Crystal; Symmetry; System; Theory; γ_surf [J/m²]
(010) VPtNi surface; Imm2; 3.7 Å thick film; PBE; 2.66